Computed values

Si₀.₈₇Al₀.₁₃O₁.₉₄ glass was studied in r2SCAN+rVV10 (remark: a learned potential made the glass; the cells have voids), where its harmonic vibrational heat capacity per unit mass at 500 K equals 0.974 J/g·K and its harmonic vibrational heat capacity per unit mass at 600 K equals 1.04 J/g·K.

Within r2SCAN+rVV10, amorphous In51Ge22Si14Zn13 oxide (remark: a learned potential made the glass; this method failed its lab check; its conductivities tend to be low) is found to have a k_AF (T = 300 K) of 0.644 W/(m·K) and a thermal diffusivity a (T = 300 K) of 0.273 mm²/s.

Ge₀.₂₄Si₀.₁Te₀.₂₅Se₀.₄₁ glass was studied in r2SCAN+rVV10 (remark: a learned potential made the glass), where its mass density equals 4.43 g/cm^3.

Within DFT (r2SCAN), Hf₀.₄₂Y₀.₂₆Zr₀.₁₉Sc₀.₁₃O₁.₈ glass (remark: a learned potential made the glass) is found to have a static k value of 21.474.

Si₀.₅₁B₀.₃₇P₀.₁₂O₁.₈₈ glass was studied in r2SCAN+rVV10 (remark: a learned potential made the glass), where its glass-limit thermal conductivity at room temperature from Cahill's formula equals 0.95 W/(m·K), its Cahill minimum lattice thermal conductivity κ_min at high temperature equals 1.1 W/(m·K), its P-wave velocity V_P equals 4.94 km s⁻¹ and its shear sound velocity equals 2.99 km s⁻¹.

Ga₀.₅In₀.₂₇Sn₀.₂₃Ox glass was studied in r2SCAN+rVV10 (remark: a learned potential made the glass; this method failed its lab check; its conductivities tend to be low), where its k_AF (T = 100 K) equals 0.451 W/(m·K), its k_AF (T = 150 K) equals 0.603 W/(m·K), its k_AF (T = 200 K) equals 0.709 W/(m·K), its k_AF (T = 250 K) equals 0.783 W/(m·K), its k_AF (T = 400 K) equals 0.900 W/(m·K) and its k_AF (T = 500 K) equals 0.935 W/(m·K).

amorphous Si55B37Al8 oxide was studied in r2SCAN with HSE06's shift (remark: a learned potential made the glass), where its computed Tauc band gap equals 7.816 eV and its refractive index at 633 nm equals 1.490.

Zn₀.₆₇Al₀.₃₃O₁.₁₆ glass was studied in r2SCAN+rVV10 (remark: a learned potential made the glass; this method failed its lab check; its conductivities tend to be low), where its k_AF (T = 300 K) equals 0.769 W/(m·K) and its thermal diffusivity a (T = 300 K) equals 0.303 mm²/s.